Calculated properties

## SnMgSiGeN4 (space group Cm), -1% (001) biaxial strain
DFT-r2SCAN results
mean electron mass: 0.59 m_e

## coloradoite (mercury(II) telluride), strained +1.5% in shear between [110] and [001]
DFT-PBEsol results
energy relative to the unstrained cell: 0.463 meV/atom
shear stress: 0.292 GPa

## fluorite-type platinum dialuminide (space group Fm-3m)
PET-OMat-S (machine-learned potential) results
longitudinal speed of sound in a polycrystal: 4.506 km/s
transverse speed of sound in a polycrystal: 1.600 km/s
elastic Debye temperature: 208.0 K

## Fe3NiP2 (space group Pmc21)
DFT-PBE results
lattice constant a: 3.544 Å
lattice constant b: 6.514 Å
lattice constant c: 5.733 Å